The point defect v(Al)⁰ (site 2 of 3) in Al3 Ga2 In1 N6 (Pm) (24 atoms/cell) was studied in DFT-r2SCAN, where its mean outward shift of the defect site's first shell of neighbours equals 0.254 Å and its largest shift of a host atom equals 0.291 Å. The point defect v(Si)⁰ in Ge7 Si1 (P3m1) (32 atoms/cell) was studied in DFT-PBEsol, where its mean outward shift of the defect site's first shell of neighbours equals -0.237 Å and its largest shift of a host atom equals 0.588 Å. The point defect v(As)⁰ in Al1 As1 Co2 La2 (P4mm) (24 atoms/cell) was studied in DFT-PBE, where its mean outward shift of the defect site's first shell of neighbours equals 0.063 Å and its largest shift of a host atom equals 0.114 Å. Within DFT-PBEsol, the point defect v(Y)⁰ in N5 Sc4 Y1 (I4/m) (40 atoms/cell) is found to have a mean outward shift of the defect site's first shell of neighbours of 0.091 Å and a largest shift of a host atom of 0.110 Å. Within DFT-r2SCAN, a neutral Ta vacancy in TiTaSi4 (F222) (36-atom cell) is found to have a mean outward shift of the defect site's first shell of neighbours of -0.071 Å and a largest shift of a host atom of 0.203 Å. The point defect In(Sb)⁰ (next to 4 In) in As3 Ga2 In3 Sb2 (Cm) (30 atoms/cell) was studied in DFT-r2SCAN, where its mean outward shift of the defect site's first shell of neighbours equals -0.031 Å and its largest shift of a host atom equals 0.139 Å. Within DFT (LDA), the point defect v(O)⁰ in rutile SnO₂ (P4₂/mnm) (biaxially strained by +3% in the (001) plane, cell of 24 atoms) is found to have a mean outward shift of the defect site's first shell of neighbours of -0.035 Å and a largest shift of a host atom of 0.097 Å. Within DFT-PBEsol, the point defect Si(Ge)⁰ (site 1 of 3) in Ge6 Si5 Ta1 (P4̄m2) (24 atoms/cell) is found to have a mean outward shift of the defect site's first shell of neighbours of -0.045 Å and a largest shift of a host atom of 0.378 Å. The point defect As(P)⁰ in Al2 As1 P1 (P4̄m2) (32 atoms/cell) was studied in DFT-PBE, where its mean outward shift of the defect site's first shell of neighbours equals 0.066 Å and its largest shift of a host atom equals 0.066 Å. Within DFT-PBEsol, the point defect v(Si)⁰ (site 2 of 2) in Pd2 Si1 (P31m) (27 atoms/cell) is found to have a mean outward shift of the defect site's first shell of neighbours of -0.047 Å and a largest shift of a host atom of 0.216 Å. Within DFT-r2SCAN, the point defect C(Ge)⁰ in C7 Ge1 (P4̄3m) (64 atoms/cell) is found to have a mean outward shift of the defect site's first shell of neighbours of -0.229 Å and a largest shift of a host atom of 0.229 Å. The point defect As(Al)⁰ (next to 3 As and 1 Sb) in Al5 As2 P1 Sb2 (Cm) (30 atoms/cell) was studied in DFT-PBE, where its mean outward shift of the defect site's first shell of neighbours equals 0.134 Å and its largest shift of a host atom equals 0.155 Å. The point defect v(Y)⁰ in Ag1 Mg1 Y1 (P31m) (27 atoms/cell) was studied in DFT-r2SCAN, where its mean outward shift of the defect site's first shell of neighbours equals -0.053 Å and its largest shift of a host atom equals 0.286 Å. Within DFT-PBEsol, the point defect v(Sr)⁰ in H6 Mg1 Sr2 (P3̄m1) (27 atoms/cell) is found to have a mean outward shift of the defect site's first shell of neighbours of 0.213 Å and a largest shift of a host atom of 0.318 Å. Within DFT-PBEsol, the point defect v(Mn)⁰ (site 2 of 2) in Mg1 Mn4 O8 (R3̄m) (26 atoms/cell) is found to have a mean outward shift of the defect site's first shell of neighbours of 0.081 Å and a largest shift of a host atom of 0.113 Å. Within DFT-PBE, a neutral Sb vacancy in Zr2Co2PSb (R3m) (24-atom cell) is found to have a mean outward shift of the defect site's first shell of neighbours of 0.058 Å and a largest shift of a host atom of 0.069 Å.